Formula & Space group & Case & Theory & Remark & ΔE vs. FM start [meV per Mn atom] \\
\hline
MnBr3 & R-3, No. 148 & antiferromagnetic order between adjacent (10-10) planes & vdW-DF-cx & doubtful: it includes the strain energy of another functional's geometry & -57.30 \\
Ba2MnB2O6 & C2/m, No. 12 & antiferromagnetic order between adjacent (001) planes & LDA+U & doubtful: it includes the strain energy of another functional's geometry & -1.62 \\